DFT results

Calculations on monoclinic C₃H₆NO₅PZn (space group P2₁/c, no. 14) with r2SCAN+rVV10 yield a mean Bader basin volume (N) of 12.2 Å³, a mean Bader basin volume (H) of 4.7 Å³, a mean Bader basin volume (Zn) of 11.3 Å³, a mean Bader basin volume (C) of 7.4 Å³, a mean Bader basin volume (P) of 3.3 Å³ and a mean Bader basin volume (O) of 17.3 Å³.
Calculations on tetragonal La₂Cd₂AsPO₂ (space group P4mm, no. 99) with HSE06 yield a theoretical band gap of 1.97 eV.
Calculations on the 99Ru Mössbauer spectrum of CaRuO4 (space group Pbcn) with r2SCAN yield an isomer shift against Ru metal (Ru) of 0.36 mm/s, a quadrupole coupling (Ru) of 0.64 mm/s, a field gradient Vzz (Ru) of 8.24 ×10²¹ V/m² and a field gradient's asymmetry (Ru) of 0.48.
Calculations on the 119Sn Mössbauer spectrum of monoclinic Ca₃Ga₂Sn₄ (space group C2/m, no. 12) with r2SCAN yield a mean isomer shift against CaSnO3 or SnO2 of 2.05 mm/s.
With r2SCAN, we obtain for Ca2Ga2Al5 (space group P4/mmm) a states at the Fermi level of 0.31 per eV per atom.
With r2SCAN, we obtain for monoclinic Cu₂Au₃Zn₄ (space group C2/m, no. 12) a mean Bader charge (Cu) of 0.15 e, a mean Bader charge (Au) of -0.68 e and a mean Bader charge (Zn) of 0.44 e.
With r2SCAN shifted to the HSE06 gap, we obtain for orthorhombic Ag₂ZnF₄ (space group Pbam, no. 55) a refractive index at 589 nm (along a) of 1.75, a refractive index at 589 nm (along b) of 1.76 and a refractive index at 589 nm (along c) of 1.77.
With r2SCAN+rVV10, we obtain for La3SnO (space group Imm2) a magnetisation of 0.014 T and a spin polarisation at Fermi level of -2 %.
With r2SCAN+rVV10, we obtain for monoclinic RbAcSiTe₄ (space group P2₁/m, no. 11) a mean Bader charge (Rb) of 0.82 e, a mean Bader charge (Ac) of 1.93 e, a mean Bader charge (Si) of 0.95 e and a mean Bader charge (Te) of -0.92 e.
With r2SCAN, we obtain for tetragonal Ti₄NiAu (space group P4/mmm, no. 123) a mean Bader charge (Ti) of 0.69 e, a mean Bader charge (Ni) of -1.46 e and a mean Bader charge (Au) of -1.30 e.
Calculations on monoclinic K₂UNp₂Se₆ (space group C2/m, no. 12) with r2SCAN+rVV10 yield a volume of 32.4 Å³ per atom.
With r2SCAN, we obtain for tetragonal RbLaNb₂O₇ (space group P4/mmm, no. 123) a hole mass (in the ab plane) of 2.0 m_e.